DFT results

crystal & space group & theory & electronic permittivity by r2SCAN \\
\hline
AgIn3Sb2Te2 & Cmm2 & r²SCAN & 14.07 \\
tetragonal LiBeP & P4/nmm, #129 & r²SCAN & 7.49 \\
monoclinic Pb3TiO5 & P21/m, #11 & r²SCAN & 5.82 \\
ZnInAsSe & R3m & r²SCAN & 9.01 \\